First-principles data

SnGe3S4 (C2/m) was studied in r2SCAN meta-GGA, where its average nearest-neighbor distance at the 6-coordinate S site equals 2.767 Å.